Crystal & Space group & Case & Method & Remark & Result \\
\hline
rhombohedral BiNbLi$_2$O$_6$ & No. 146 & - & r2SCAN meta-GGA & - & m$_e$* 0.67 m_e \\
BiSbTe2 & P3m1 & +2.4% uniaxial strain along [1-100] & PBE+D3(BJ) & - & ΔE vs. the undeformed cell 2.461 meV atom⁻¹; longitudinal stress in uniaxial tension (+) or compression (−) 1.009 GPa \\
Ge5Si & Imm2 & +0.75% biaxial strain in the (001) plane & GFN1-xTB (tight binding) & doubtful: the gap is so narrow that the bands may be inverted & m$_e$* 0.32 m_e \\
hexagonal AlNi$_4$As$_3$ & No. 187 & - & DFT (PBE) & - & electronic density of states near the Fermi level (within about 0.2 eV) 0.547 states/eV per atom \\